Calculated properties

Formula & Symmetry & Case & Functional & Lowest zone-center optical phonon frequency (negative if imaginary) [cm⁻¹] \\
\hline
Hf2CS2 & I4/mmm & - & PBE+D3(BJ) & 50.43 \\
MgCu$_3$O$_4$ & P3m1 & - & PBEsol & 51.23 \\
2H-tungsten diselenide & - & under biaxial strain of -2.4% in the (0001) plane & r²SCAN+D3(BJ)-ATM & 20.82 \\
MnGa$_2$SnO$_6$ & P$\bar{6}$m2 & - & PET-OMat-S (machine-learned potential) & 55.76 \\
Ge2Sc2STe4 & Cm & - & PET-OMat-S (machine-learned potential) & -109.8 \\
ScGaN$_2$ & R$\bar{3}$m & - & PBEsol & 109.4 \\
K$_2$PdAs$_2$ & Cmcm & - & PBE & 40.70 \\
Ge9Si & I-4m2 & +1.5% shear strain between [100] and [001] & PBE+D3(BJ) & 60.79 \\